First-principles data

[r2SCAN] MoRh2 (#71): density of states within about 0.2 eV of the Fermi energy = 1.026 states/eV per atom, average electron speed at the Fermi level = 4.023 10⁵ m/s
[PBEsol] In2Ga4P3As3 (#156) (remark: doubtful: the gap is so narrow that the bands may be crossed or inverted): theoretical minimum direct band gap = 0.124 eV
[PBEsol] NiCuAl2 (#156): frequency of the lowest Γ-point optical mode (negative values denote imaginary frequencies) = 98.22 1/cm, ρph(300 K) in the ab plane = 8.351 μΩ·cm, ρc (phonon-limited, 300 K) = 7.175 μΩ·cm, electron-phonon coupling constant λ = 0.257, electron mean free path at 300 K = 13.75 nm
[LDA] Rb4RhO4 (#12): net spin moment = 0.33 Bohr magnetons per atom
[PBEsol] beta-Sn, [001] axis strained uniaxially by -1%: density of states within about 0.2 eV of the Fermi energy = 0.466 states/eV per atom, average electron speed at the Fermi level = 12.94 10⁵ m/s, elastic strain energy = 0.661 meV per atom, uniaxial stress (tension positive) = -0.854 GPa
[DD-r²SCANH] ordered Mg0.25Hg0.25Zn0.5Te (#82): theoretical Eg = 1.92 eV
[r2SCAN] AlB2-type CrB2 (#191), +2.25% (11-20) biaxial strain: frequency of the lowest Γ-point optical mode (negative values denote imaginary frequencies) = 386.6 1/cm
[HSE06] Ag2Al (#189) (remark: doubtful: differences from other cells or methods may come from unequal k-meshes, smearings or other settings): density of states within about 0.2 eV of the Fermi energy = 0.240 states/eV per atom
[r2SCAN] Fe2Ga2Si (C2/m) (remark: doubtful: two programs disagree under PBEsol): density of states within about 0.4 eV of the Fermi energy = 0.912 states/eV per atom
[r2SCAN] TaIrRhZn (#119), uniaxially strained by +1.5% along [001], zero transverse strain: density of states within about 0.2 eV of the Fermi energy = 0.289 states/eV per atom, average electron speed at the Fermi level = 7.310 10⁵ m/s, elastic strain energy = 3.764 meV per atom, uniaxial stress (tension positive) = 5.141 GPa
[LDA] ordered CdS0.4Se0.4Te0.2 (#160): E_form = -0.45 eV/atom
[HSE06] Zr2AlSiGe (#44) (remark: without LO-TO splitting): maximum zone-center phonon frequency (no LO-TO splitting) = 418 1/cm
[BEEF-vdW] La2NiSn3 (#25): theoretical Eg = 0.00 eV
[PET-OMAD-S (machine-learned potential)] ordered KAgSe0.5Te0.5 (#187) (remark: without LO-TO splitting): maximum zone-center phonon frequency (no LO-TO splitting) = 174 1/cm
[PBEsol] KIrS2 (#164): hole eff. mass (directional harmonic avg.) = 0.905 m_0, G_VRH = 41.54 GPa, Young's modulus E in the Hill approximation = 105.7 GPa, C11 = 165.6 GPa, C12 = 58.88 GPa
[PBEsol] AgNi4Zn5 (#123): theoretical Eg = 0.00 eV